Li5NiSi2O8 [C2] by r²SCAN+U shifted to the HSE06 gap → refractive index n (λ → ∞) 1.76, clamped-ion dielectric permittivity ε(∞) 3.09, n(589 nm) 1.86, Δn(λ → ∞) 0.106, birefringence at 589 nm 0.181, optical absorption edge at 1 μm⁻¹ (direct transitions only) 2.69 eV
RbMnSn2Cl8 [P-1] by r²SCAN+U+rVV10 shifted to the HSE06 gap → refractive index n (λ → ∞) 2.07, clamped-ion dielectric permittivity ε(∞) 4.31, n(589 nm) 2.05, Δn(λ → ∞) 0.266, birefringence at 589 nm 0.333, optical absorption edge at 1 μm⁻¹ (direct transitions only) 1.57 eV
C6H2Cl3I [P2_1/c] by r²SCAN+rVV10 shifted to the HSE06 gap → refractive index n (λ → ∞) 1.90, clamped-ion dielectric permittivity ε(∞) 3.62, n(589 nm) 1.96, Δn(λ → ∞) 0.474, birefringence at 589 nm 0.538, Abbe number 20
HfAuGa [F-43m] by r²SCAN shifted to the HSE06 gap → refractive index n (λ → ∞) 4.19, clamped-ion dielectric permittivity ε(∞) 17.6, n(589 nm) 5.19, optical absorption edge at 1 μm⁻¹ (direct transitions only) 1.31 eV, calculated energy difference ΔE (absorption onset minus band gap) 0.49 eV, optical absorption edge at 10 μm⁻¹ (direct transitions only) 1.57 eV
cesium sodium hexacyanocobaltate(III) (Cs2NaCo(CN)6) [P2_1/c] by r²SCAN shifted to the HSE06 gap → refractive index n (λ → ∞) 1.61, clamped-ion dielectric permittivity ε(∞) 2.58, n(589 nm) 1.62, Δn(λ → ∞) 0.003, birefringence at 589 nm 0.004, Abbe number 53
silver sulfide (Ag2S) [Cmcm] by r²SCAN shifted to the HSE06 gap → refractive index n (λ → ∞) 2.77, clamped-ion dielectric permittivity ε(∞) 7.65, n(589 nm) 3.11, Δn(λ → ∞) 0.221, birefringence at 589 nm 0.401, optical absorption edge at 1 μm⁻¹ (direct transitions only) 2.27 eV; vs observed: Ag2S (P21/c): refractive index = 3.55 (at 589 nm, only one index listed)
CsTl(BH4)2 [R-3m] by r²SCAN shifted to the HSE06 gap → refractive index n (λ → ∞) 1.69, clamped-ion dielectric permittivity ε(∞) 2.86, n(589 nm) 1.72, Δn(λ → ∞) 0.013, birefringence at 589 nm 0.014, Abbe number 32
K2Pd(NO3)4 [P2_1/c] by r²SCAN shifted to the HSE06 gap → refractive index n (λ → ∞) 1.64, clamped-ion dielectric permittivity ε(∞) 2.70, n(589 nm) 1.67, Δn(λ → ∞) 0.173, birefringence at 589 nm 0.194, Abbe number 29
TlInO3 [R-3] by r²SCAN shifted to the HSE06 gap → refractive index n (λ → ∞) 2.31, clamped-ion dielectric permittivity ε(∞) 5.33, n(589 nm) 2.61, Δn(λ → ∞) 0.057, birefringence at 589 nm 0.136, optical absorption edge at 1 μm⁻¹ (direct transitions only) 1.77 eV
KCr3O8 [C2/m] by r²SCAN+U shifted to the HSE06 gap → refractive index n (λ → ∞) 2.10, clamped-ion dielectric permittivity ε(∞) 4.40, n(589 nm) 2.22, Δn(λ → ∞) 0.047, birefringence at 589 nm 0.088, Abbe number 11
Sr2NiRhO6 [Fm-3m] by r²SCAN+U shifted to the HSE06 gap → refractive index n (λ → ∞) 3.10, clamped-ion dielectric permittivity ε(∞) 9.63, n(589 nm) 3.63, optical absorption edge at 1 μm⁻¹ (direct transitions only) 1.27 eV, calculated energy difference ΔE (absorption onset minus band gap) 0.13 eV, optical absorption edge at 10 μm⁻¹ (direct transitions only) 1.52 eV
silicon diselenide (SiSe2) [P2_1/c] by r²SCAN+rVV10 shifted to the HSE06 gap → refractive index n (λ → ∞) 2.38, clamped-ion dielectric permittivity ε(∞) 5.68, n(589 nm) 2.51, Δn(λ → ∞) 0.169, birefringence at 589 nm 0.204, Abbe number 15
K2NaCaCl5 [Cmc2_1] by r²SCAN+rVV10 shifted to the HSE06 gap → refractive index n (λ → ∞) 1.60, clamped-ion dielectric permittivity ε(∞) 2.56, n(589 nm) 1.62, Δn(λ → ∞) 0.013, birefringence at 589 nm 0.014, Abbe number 48
Ag2PdF6 [P-31m] by r²SCAN shifted to the HSE06 gap → refractive index n (λ → ∞) 2.45, clamped-ion dielectric permittivity ε(∞) 6.02, n(589 nm) 3.37, Δn(λ → ∞) 0.105, birefringence at 589 nm 0.250, optical absorption edge at 1 μm⁻¹ (direct transitions only) 2.31 eV
Ba2Zr3S8 [C2/m] by r²SCAN+rVV10 shifted to the HSE06 gap → refractive index n (λ → ∞) 2.47, clamped-ion dielectric permittivity ε(∞) 6.10, n(589 nm) 2.71, Δn(λ → ∞) 0.115, birefringence at 589 nm 0.207, optical absorption edge at 1 μm⁻¹ (direct transitions only) 2.58 eV
RbAgFeBr5 [C2/c] by r²SCAN+U+rVV10 shifted to the HSE06 gap → refractive index n (λ → ∞) 1.99, clamped-ion dielectric permittivity ε(∞) 3.98, n(589 nm) 1.99, Δn(λ → ∞) 0.110, birefringence at 589 nm 0.385, optical absorption edge at 1 μm⁻¹ (direct transitions only) 1.79 eV